We ran r2SCAN meta-GGA on Ag3BiF8 (space group P2) (remark: has imaginary modes; without LO-TO splitting) and found that its highest zone-center phonon frequency is 437 cm⁻¹. We ran r2SCAN+U on FeZrSbO6 (space group P312) (remark: without LO-TO splitting) and found that its highest zone-center phonon frequency is 738 cm⁻¹. We ran r2SCAN meta-GGA on kesterite Cu2ZnGeS4 (remark: without LO-TO splitting) and found that its highest zone-center phonon frequency is 367 cm⁻¹. When BiAl(PO4)2 (space group C2/m) is calculated with r2SCAN meta-GGA (remark: has imaginary modes; without LO-TO splitting), the highest zone-center phonon frequency is 1211 cm⁻¹. We ran r2SCAN meta-GGA on LuYO3 (space group P6_3/mmc) (remark: without LO-TO splitting) and found that its highest zone-center phonon frequency is 611 cm⁻¹. We ran PBEsol+U on Sr2CeIrO6 (space group P21/c) (remark: without LO-TO splitting) and found that its highest zone-center phonon frequency is 708 cm⁻¹. When Ca3NbO6 (space group R-3) is calculated with r2SCAN meta-GGA (remark: has imaginary modes; without LO-TO splitting), the highest zone-center phonon frequency is 721 cm⁻¹. We ran r2SCAN+rVV10 on Ba6PdS5 (space group C2/m) (remark: without LO-TO splitting) and found that its highest zone-center phonon frequency is 215 cm⁻¹.